formula & system & method & remark & result \\
\hline
Ir(111) with a quarter monolayer of O adsorbed at fcc hollows in a (2×2) pattern & C atom (bonded to 3 H and C; one of 3 alike) of intact adsorbed AlEt3, coverage 0.98 × 10¹⁴ cm⁻² & RPBE ΔSCF on r²SCAN+rVV10 geometries & not checked against measurements; at best metastable, as a reacted form is lower & core-level C 1s binding-energy shift (relative to C bonded to 3 H and C in gaseous AlEt3, after adding the adsorbate-free surface's work function) -1.46 eV \\
(101) surface of α-cristobalite SiO$_{2}$ with a single-silanol density of 4.9 nm⁻² & C atom (bonded to 3 H and N; one of 6 alike) of intact adsorbed Ga(NMe2)3, coverage 0.61 × 10¹⁴ cm⁻² & PBEsol ΔSCF on r²SCAN+rVV10 geometries & not checked against measurements; at best metastable, as a reacted form is lower & core-level C 1s binding-energy shift (relative to C bonded to 3 H and N in gaseous Ga(NMe2)3) 0.21 eV \\
dimerized (100) surface of Si$_{0.5}$Ge$_{0.5}$ with (2×1) periodicity and one hydrogen atom adsorbed on each dimer atom & C atom (in C4H12HfO4; bonded to 3 H and O; C-O 1.40 Å; one of 3 alike) of reacted Hf(OMe)4 (inserted into a surface Ge-Si bond), coverage 0.82 × 10¹⁴ cm⁻² & HSE06 ΔSCF on r²SCAN+rVV10 geometries & not checked against measurements; one random arrangement of the alloy; other products may be lower & E$_{b}$(C 1s) − E$_{b}$(1s of C bonded to 3 H and O in gaseous Hf(OMe)4) -0.82 eV \\
Ru(0001) surface with a monolayer of hydrogen adsorbed at fcc hollow sites & C atom (in C5H9N2, which has no bond to the surface; bonded to 3 H and N; one of 2 alike) of reacted 1,3-dimethylimidazol-2-ylidene (turned into C5H9N2 (with H from the slab, with no bond to the surface)), coverage 0.99 × 10¹⁴ cm⁻² & r²SCAN ΔSCF on r²SCAN+rVV10 geometries & not checked against measurements; other products may be lower; the hole is probably overscreened in this small cell; a charge-transfer final state, so the main line may lie higher & core-level C 1s binding-energy shift (relative to C bonded to 3 H and N in gaseous IMe, after adding the adsorbate-free surface's work function) 0.69 eV; final-state (screening) part of the C 1s shift (relative to C bonded to 3 H and N in gaseous IMe, after adding the adsorbate-free surface's work function) -2.00 eV \\
pristine Al(111) & C atom (bonded to 2 H, C and Zn; one of 2 alike) of intact adsorbed ZnEt2, coverage 0.91 × 10¹⁴ cm⁻² & PBEsol ΔSCF on r²SCAN+rVV10 geometries & not checked against measurements; at best metastable, as a reacted form is lower & core-level C 1s binding-energy shift (relative to C bonded to 2 H, C and Zn in gaseous ZnEt2, after adding the adsorbate-free surface's work function) -2.18 eV \\
clean (110) surface of NiAl & C atom (bonded to O and Co, and to Ni of the surface; one of 2 alike) of intact adsorbed CoCp(CO)2, coverage 1.08 × 10¹⁴ cm⁻² & PBEsol ΔSCF on r²SCAN+rVV10 geometries & not checked against measurements & C 1s BE shift with respect to C bonded to O and Co in CoCp(CO)2 vapor, with the adsorbate-free surface's WF added -2.21 eV \\
Mo(110) surface with a 1/2 ML (2×1) oxygen overlayer in threefold sites & C atom (bonded to 3 H and Hf, and to 2 Mo of the surface) of intact adsorbed HfCp2Me2, coverage 0.89 × 10¹⁴ cm⁻² & PBEsol ΔSCF on r²SCAN+rVV10 geometries & not checked against measurements; at best metastable, as a reacted form is lower & core-level C 1s binding-energy shift (relative to C bonded to 3 H and Hf in gaseous HfCp2Me2, after adding the adsorbate-free surface's work function) 1.16 eV \\
bare m-HfO$_{2}$(001) surface & C atom (bonded to 2 C and O) of intact adsorbed acetylacetone (enol), coverage 0.95 × 10¹⁴ cm⁻² & r²SCAN ΔSCF on r²SCAN+rVV10 geometries & not checked against measurements; the surface is metastable, as it has a lower form; at best metastable, as a reacted form is lower; a bond of the surface opens & C 1s XPS chemical shift with respect to the C atom of gaseous acetylacetone that is bonded to O and 2 C and lies 1.31, 1.38 and 1.49 Å from its non-hydrogen neighbours -1.04 eV; initial-state part of the C 1s shift (relative to C bonded to O and 2 C in gaseous Hacac, 1.31, 1.38 and 1.49 Å from its heavy neighbours) 0.13 eV; final-state (screening) part of the C 1s shift (relative to C bonded to O and 2 C in gaseous Hacac, 1.31, 1.38 and 1.49 Å from its heavy neighbours) -1.17 eV \\
hydroxylated m-ZrO$_{2}$($\bar{1}$11) at a bridging OH coverage of 4.5 nm⁻² & C atom (bonded to H and 2 C) of intact adsorbed acetylacetone (enol), coverage 0.75 × 10¹⁴ cm⁻² & HSE06 ΔSCF on r²SCAN+rVV10 geometries & not checked against measurements; at best metastable, as a reacted form is lower; a bond of the surface opens & ΔBE(C 1s) vs. C bonded to H and 2 C in Hacac(g) -0.87 eV \\
clean wurtzite ZnO(10$\bar{1}$0) & C atom (in C3H9Si; bonded to 3 H and Si; one of 3 alike) of the adsorbed product of the step SiMe3(NMe2) → SiMe3* + NMe2*, coverage 0.75 × 10¹⁴ cm⁻² & HSE06 ΔSCF on r²SCAN+rVV10 geometries & not checked against measurements; the product may have lower forms & ΔBE(C 1s) vs. C bonded to 3 H and 1 Si in Me3SiNMe2(g) -0.19 eV \\
Si(100)-(2×1), with one H on each dimer atom & C atom (in C4F5; bonded to 2 C and F) of reacted hexafluorobutadiene (split into C4F5 (on Si) and F (on Si)), coverage 0.85 per nm² & r²SCAN ΔSCF on r²SCAN+rVV10 geometries & not checked against measurements; other products may be lower & core-level C 1s binding-energy shift (relative to C bonded to 2 C and F in gaseous C4F6) -2.08 eV; initial-state part of the C 1s shift (relative to C bonded to 2 C and F in gaseous C4F6) -0.47 eV; final-state (screening) part of the C 1s shift (relative to C bonded to 2 C and F in gaseous C4F6) -1.61 eV \\
a-Si$_{3}$N$_{4}$ surface at coverages of 4.3 nm⁻² for NH$_{2}$ and 4.3 nm⁻² for NH & C atom (in C6H18HfN3; bonded to 3 H and N; one of 6 alike) of the adsorbed product of the step N-H* + Hf(NMe2)4 → N-Hf(NMe2)3* + HNMe2, coverage 0.86 × 10¹⁴ cm⁻² & PBEsol ΔSCF on r²SCAN+rVV10 geometries & not checked against measurements; one small patch, and a learned potential made the glass; the surface is metastable, as it has a lower form; the product may have lower forms & C 1s core-electron binding energy shift (ΔCEBE) relative to C coordinated by 3 H and one N in the free TDMAH molecule -1.06 eV \\
OH/4H-SiC(0001) (1 OH on every top-layer Si) & C atom (in C3H9Si; bonded to 3 H and Si; one of 3 alike) of the adsorbed product of the step O-H* + SiMe3(NMe2) → O-SiMe3* + HNMe2, coverage 1.02 × 10¹⁴ cm⁻² & PBEsol ΔSCF on r²SCAN+rVV10 geometries & not checked against measurements; an idealized termination; the product may have lower forms & ΔBE(C 1s) vs. C bonded to 3 H and 1 Si in Me3SiNMe2(g) -0.81 eV \\
sinoite (Si$_{2}$N$_{2}$O) & V$_{\mathrm{O}}$-C$_{\mathrm{N}}$ complex, charge +1, atom: C with 3 Si at 1.67 to 1.77 Å, part of the defect & r²SCAN ΔSCF & such values missed their lab check & C 1s core-level binding energy shift relative to substitutional C on the N site in charge state -1 2.10 eV; initial-state component of the C 1s XPS chemical shift, referenced to carbon substituting for nitrogen in the -1 charge state 2.25 eV; final-state relaxation contribution to the C 1s BE shift (reference: C on the N sublattice at charge -1) -0.15 eV \\
pristine Cu(111) & C atom (in C6H6N; bonded to H and 2 C, and to Cu of the surface) of the adsorbed product of the step aniline → NHPh* + H* (aniline dissociates at a bond to H), coverage 1.14 × 10¹⁴ cm⁻² & PBEsol ΔSCF on r²SCAN+rVV10 geometries & not checked against measurements; the product may have lower forms & ΔBE(C 1s) vs. C bonded to H and 2 C in C6H5NH2(g) (heavy-neighbor distances 1.39 and 1.40 Å, adsorbate-free surface work function added) -0.74 eV \\
clean surface of InGaZnO$_{4}$ in the amorphous phase & C atom (bonded to 3 H and Ga; C-Ga 2.01 Å) of intact adsorbed GaMe3, coverage 0.86 × 10¹⁴ cm⁻² & PBEsol ΔSCF on r²SCAN+rVV10 geometries & not checked against measurements; one small patch, and a learned potential made the glass; at best metastable, as a reacted form is lower & chemical shift ΔE$_{b}$ of the C 1s core level relative to C with 3 H and one Ga as bonded neighbours in an isolated Ga(CH3)3 molecule -0.35 eV \\